Calculated properties

crystal; space group; case; theory; strain energy Es [meV per atom]; mean in-plane stress (negative in compression) [GPa]
Sr3PbSe4; P4/mmm; -1% biaxial strain in the (001) plane; r²SCAN+rVV10; 2.499; -1.366